Computed values

[transition-state theory on optB88-vdW//r2SCAN+rVV10] a-HfO2 (6.7 OH/nm²), reaction O-[C4H12NSi]* + Hf(NMe2)4 → O-Hf(NMe2)3* + [C4H12NSi]NMe2 (Hf(NMe2)4 = tetrakis(dimethylamido)hafnium) at a full inhibitor layer of bis(dimethylamino)dimethylsilane (bound by SiMe2(NMe2)2 + H* → SiC4H12N* + C2H7N; 1.7 per nm²), 1.19 nm² cell, gas at 10 Pa (remark: not checked against measurements; a higher saddle may lie on the way; an unconfirmed saddle; one patch of a glass that a learned potential made; other bonds change too; with estimated vibrations): decadic logarithm of the rate coefficient in s⁻¹ for reaction out of the adsorbed state at 250 °C = -8.3